Computed values

HSE06 gives CuSc$_5$Se$_6$S$_2$ (R3m, #160) ((0001) plane strained biaxially by +1%) a volume of 23.8 Å³ per atom.

CHGNet 0.3.0 (machine-learned potential) gives ZnGaAlS4 (I-4) (at 0.5 GPa) a volume of 21.4 Å³ per atom.